Simulation summary

When adsorption system of CH₃ on hydroxylated HfO₂(1̄11) (monoclinic phase), 2.3 terminal and 2.3 bridging OH nm^-2 (molecular adsorption, coverage 0.76 nm⁻²) is calculated with r2SCAN+rVV10, the shortest bond from adsorbate C to surface Hf is 2.78 Å and the largest Δr(C–H) upon adsorption is 0.008 Å.